[ωB97M-V//ωB97X-D3(BJ)] gaseous InF(NH2), name: amidofluoroindium: indium 5s content of the orbital vacated by vertical electron removal = 44 %, nitrogen 2p content of the orbital vacated by vertical electron removal = 20 %, indium 5p content of the orbital vacated by vertical electron removal = 18 %, fluorine 2p content of the orbital vacated by vertical electron removal = 8 %, weight of the vertical-ionisation hole orbital outside the span of the occupied free-atom shells = 6 %, rms radius of the hole orbital for vertical ionization = 1.8 Å